Simulation summary

Formula & Space group & Case & Method & Remark & Result & experiment \\
\hline
Cu$_{2}$ZnGeTe$_{4}$ & I-4 & (001)-plane biaxial strain: +1.6%, cell clamped out of plane & DFT-PBEsol & - & energy difference ΔE with respect to the unstrained lattice 5.155 meV per atom; avg. in-plane stress (+ = tension) 1.853 GPa & - \\
rock-salt CsCl & Fm-3m & - & DFT-PBE & - & theoretical density 3.166 g/cm^3; mean nearest-neighbour distance 3.534 Å; lattice parameter a 7.069 Å; average distance from the Cs site to its 6 nearest neighbors 3.534 Å & density 3.23 g/cm³ (halite type, high-temperature phase), a = 7.1 Å (rock-salt, high-temperature phase, above 445 C) \\
PbFe$_{2}$SnO$_{6}$ & Fm-3m & - & DFT-PBEsol & - & volume 11.1 Å³/atom & - \\
CrMoN$_{2}$ & R-3m & - & DFT (LDA) & not the ground state; doubtful: it includes the strain energy of another functional's geometry & formation energy from the elements -0.85 eV atom⁻¹ & - \\
NaSbSe$_{2}$ & R-3m & - & DFT-PBEsol & - & theoretical minimum direct band gap 0.888 eV & NaSbSe2 (Fm-3m): band gap 1.3 eV (298 K, approximate) \\
hexagonal close-packed Os & - & - & DFT-PBEsol & - & basal-plane resistivity scaling figure of merit (ρ$_{0λ}$) 6.359 10⁻¹⁶ Ω m²; ρλ product along [001] 4.300 10⁻¹⁶ Ω m² & - \\
V$_{2}$WNb$_{2}$C$_{5}$ & R-3m & under biaxial strain of +1% in the (0001) plane & PET-OMAD-S (machine-learned potential) & - & energy difference ΔE with respect to the unstrained lattice 2.695 meV per atom; avg. in-plane stress (+ = tension) 4.267 GPa & - \\
Sr2FeSi2O7 & P-421m & - & PBE+U & - & maximum site-projected spin moment 3.720 Bohr magnetons & - \\